{"formula": "alpha-Pt2Si", "xc": "r2SCAN+rVV10", "net magnetization [μ_B/atom]": 0.00}
{"formula": "Al2O3: α-Al2O3 with 1 C, 1 N and 1 O added, and 2 Al removed, in charge state −1, structure cd7a25", "xc": "PBEsol", "net change in energy since the start [eV]": -1.84}